At the r2SCAN meta-GGA level, TiNb4MoGa2 (space group P-4m2) shows a formation energy of -0.25 eV per atom.
According to r2SCAN meta-GGA, the (210) surface of ScSi (space group Pnma) has a surface energy γ of 1.28 J/m^2.
According to r2SCAN meta-GGA, Ca2Mg(CO3)3 (space group P31c) has a magnetization M of 0.00 Bohr magnetons per atom.
At the r2SCAN meta-GGA level, ScIr2O6 (space group P-31m) shows an energy width ΔE of the transparent range above the lowest plasmon resonance of 0.66 eV, a width of the spectral range with hyperbolic behavior of 0.00 eV, a metric chroma (C*) of 12, a lightness L* of 46, a CIELAB a* of -5 and a b* value of -11.
At the r2SCAN meta-GGA level, SiO2 (space group I-42d) (temperature: 600) shows a c-axis phonon thermal conductivity κph at T = 600 K (Boltzmann transport equation, r²SCAN meta-GGA) of 5.11 W/m-K.
According to full matrix elements in PBEsol, on HSE06's bands, chalcopyrite CuBS2 (carriers: electrons) has an electron mobility calculated with full electron–phonon matrix elements of 770 cm²/Vs.
At the r2SCAN meta-GGA level, Sn2Ge (space group P4_32_12) shows a formation energy of 0.13 eV per atom.
At the r2SCAN meta-GGA level, Mg7Sn2Bi2 (space group R-3m) shows a magnetization M of 0.00 Bohr magnetons per atom.
According to isotropic Eliashberg theory in r2SCAN, PdPb3Bi2 (space group P4/nmm) has an isotropic Migdal–Eliashberg critical temperature of 6.3 K.
At the r2SCAN+rVV10 level, Bi2In2Se5 (space group P-3m1) shows a plasma frequency along the a axis of 1.75 eV, a ħω_p,b of 1.75 eV, a plasma frequency ωp along c of 1.01 eV and a plasma frequency maximized over polarization directions of 1.75 eV.
According to r2SCAN meta-GGA, ScZr5Be2B10 (space group C2/m) has a formation energy of -0.90 eV per atom.
At the Meep, on r2SCAN level, NaSn2S4 (space group R-3m) shows a WGP extinction ratio at 193 nm of 25.3 dB and a pass-axis transmittance of the wire grid at 193 nm of 29 %.